Computed values

Ru2Lu3Ge3 (space group Cmcm), (110) facet, slab thickness = 7.8 Å by HSE12s (remark: doubtful: it includes the strain energy of another functional's geometry) => surface energy 1.87 J/m²
Fe7Si (space group I4/mmm), (100) surface, 5.9 Å film by hybrid DFT (HSE06) => work function 4.81 eV
quaternary Heusler CoFeCrGe (space group F-43m) by DFT-PBEsol => bulk modulus 242 GPa
AgY3Mg2 (space group P4/mmm) by hybrid DFT (HSE06) => density of states within about 0.2 eV of the Fermi level 0.739 states/eV per atom
Zn2Pd4Ca (space group I4/mmm) by N12 => formation energy -0.49 eV per atom
Zn3CdSe2Te2 (space group R3m), (11-20) facet, slab thickness = 6.3 Å by r2SCAN+D4 => surface energy 0.44 J/m²
LN-type TiZnO3, As(O) center, 1 out of 24 by DFT (r2SCAN) => net spin moment of the cell 1 μB, largest spin moment on one atom 0.337 μB
Mo6WTa2 (space group C2/m), (100) facet, slab thickness = 12.2 Å by hybrid DFT (HSE06) (remark: doubtful: it includes the strain energy of another functional's geometry) => surface energy 3.45 J/m²
Sr2MnO3F (space group P4/nmm), (100) surface, 9.5 Å film by DFT (r2SCAN) (remark: not the ground state) => work function 2.69 eV
Mg5PdAl (space group P4/mmm), In substituting for Mg (14-fold site), 1 in 20 by DFT-PBEsol => substitution energy 0.02 eV
CdK2GeO4 (space group I-4), (100) facet, slab thickness = 5.9 Å by r2SCAN+D3(BJ)-ATM => surface energy 0.46 J/m²
SnTiSc2N (space group P4/mmm), Fe(Sn) center, 12.5% Fe-doped by SCAN+rVV10 (remark: doubtful) => net spin moment of the cell 2.006 μB
PtSn2S4Se2 (space group Cm), atomically thin sheet, 2L by r2SCAN+D3(BJ) => electron effective mass 1.34 electron masses
W3Ag (space group Immm) by DFT (r2SCAN) => volume 16.2 Å³ per atom
AgSn5Sb4 (space group Fmmm), Al substituting for Sn (next to 1 Ag and 5 Sb), 1 in 15 by DFT (LDA) (remark: doubtful: it includes the strain energy of another functional's geometry) => substitution energy 0.10 eV
NiSO4 (space group Cmcm) by r2SCAN+rVV10 (remark: not the ground state) => theoretical widest gap near the Fermi level 2.478 eV, theoretical gap between filled and empty levels 2.478 eV
Ni2PtMnN (space group P4/mmm) by DFT (r2SCAN) => density of states within about 0.4 eV of the Fermi level 0.708 states/eV per atom, spin polarisation near the Fermi level -25.09 %, largest spin moment on one atom 3.324 μB
SrIr2In2 (space group P4/nmm), neutral In-on-Ir antisite (4-fold site), 30-atom cell by DFT (r2SCAN) => density of states within about 0.4 eV of the Fermi level 0.445 states/eV per atom
Pb2SnSe3 (space group C2/m) by DFT (r2SCAN) => volume 28.8 Å³ per atom
Ni2Co3Rh (space group P3m1), (11-20) facet, slab thickness = 3.8 Å by vdW-DF-C09 => density of states within about 0.2 eV of the Fermi level 1.557 states/eV per atom, spin polarisation near the Fermi level -54.45 %, largest spin moment on one atom 1.938 μB
GaRh2Hf (space group P4/mmm), neutral Hf(Rh) center, 32-atom host supercell by hybrid DFT (HSE06) => density of states within about 0.4 eV of the Fermi level 0.329 states/eV per atom
Al2Ga3InSb6 (space group C2), neutral Sb(Ga) center (site 1 of 3), 36-atom host supercell by hybrid DFT (HSE06) => theoretical gap between filled and empty levels 0.152 eV
Zn3S2Te (space group Imm2), (100) facet, slab thickness = 9.9 Å by hybrid DFT (HSE06) => theoretical smallest direct gap 3.120 eV
Mn8TaZr3 (space group Cm) by DFT-PBEsol => density of states within about 0.4 eV of the Fermi level 1.281 states/eV per atom, spin polarisation near the Fermi level 18.94 %, largest spin moment on one atom 0.834 μB